Compound, System, Theory, Remark, Quadrupole coupling C_Q of ¹⁷O [MHz]
non-crystalline Ga-Zn oxide of metal composition Ga:Zn = 1:2, "O atom (bonded to 4 Zn; to 5 Zn without the defect; 2.81 Å from the defect) at an O vacancy (charge 0; the missing O was bonded to 1 Ga and 3 Zn; nearest metals Zn at 1.6 Å, Zn at 1.7 Å, Ga at 1.8 Å, Zn at 2.3 Å and Zn at 3.5 Å)", LAK on r²SCAN geometries, such values missed their lab check; a learned potential made the glass, 3.11
non-crystalline Ga-Zn oxide of metal composition Ga:Zn = 5:1, "O atom (bonded to 2 Ga at 1.79 to 1.81 Å), quenched, defect-free, sample ID 3", LAK on r²SCAN geometries, such values missed their lab check; a learned potential made the glass, -5.26